Simulation summary

PBE run on InAlO3 (R3c), -0.5% biaxial strain in the (10-10) plane finished: hole mass (harmonic mean over directions) = 2.734 m_e, energy relative to the unstrained cell = 0.599 meV/atom, mean in-plane stress, positive in tension = -1.519 GPa
PBEsol run on wurtzite GaP (P63mc), +1.5% uniaxial strain along [1-100] finished: hole mass (harmonic mean over directions) = 0.258 m_e, energy relative to the unstrained cell = 1.837 meV/atom, uniaxial stress, positive in tension = 2.086 GPa; vs expt.: unstrained GaP (phase not stated): hole mass = 0.6 m_e (4 K)
LAK run on GaAlNP (P3m1, #156) (remark: doubtful: the gap is so narrow that the bands may be inverted) finished: hole mass (harmonic mean over directions) = 0.342 m_e
PBEsol run on lithium zinc phosphide (F-43m, #216), +1% biaxial strain parallel to (001) finished: hole mass (harmonic mean over directions) = 0.213 m_e, energy relative to the unstrained cell = 1.297 meV/atom, mean in-plane stress, positive in tension = 1.471 GPa